Calculated properties

r²SCAN predicts that LaCoN3(11-2) (C2/m) (spin-restricted) has a surface energy per unit area of 0.61 J/m².